Calculated properties

Crystal, Symmetry, Case, Functional, Volume per atom [Å3/atom]
monoclinic Al2B2AsP3, Pm, -, SevenNet-l3i5 (machine-learned potential), 16.1
CaAgCuSi2, I-4m2, at 4.5 GPa, DFT (r2SCAN), 16.8